First-principles data

Task: estimate the r²SCAN+rVV10 result for ZnO (wurtzite, [V_O] = 6.25% of O sites, uncompensated) (no applied stress or strain, modeled with a Zn48O45 cell).
Answer: average AIM (Bader) charge of Zn 1.21 e and average AIM (Bader) charge of O -1.29 e

Q: What does r²SCAN+rVV10 give for layered hexagonal phase of ZnO with a calcium cation fraction of 25%, constrained to stay flat (fully relaxed Zn36Ca12O48 supercell, one special quasi-random structure)?
A: The average AIM (Bader) charge of Zn is 1.29 e, the average AIM (Bader) charge of Ca is 1.52 e and the average AIM (Bader) charge of O is -1.34 e.

Q: What does r²SCAN+rVV10 give for layered hexagonal phase of ZnO with a magnesium cation fraction of 16.7%, constrained to stay flat (wz (0001) in-plane lattice, ε∥ = 0%, 1 SQS, Zn40Mg8O48)?
A: The average AIM (Bader) charge of Zn is 1.30 e, the average AIM (Bader) charge of Mg is 1.74 e and the average AIM (Bader) charge of O is -1.37 e.

Task: estimate the r²SCAN+rVV10 result for Zn0.67Mg0.33O, layered hexagonal, buckling suppressed by constraint, Ti dopant on 2.08% and compensating V_cation on 2.08% of cation sites (fully relaxed Zn30Mg16TiO48 supercell, one special quasi-random structure).
Answer: average AIM (Bader) charge of Zn 1.30 e, average AIM (Bader) charge of Mg 1.74 e, average AIM (Bader) charge of Ti 2.27 e and average AIM (Bader) charge of O -1.44 e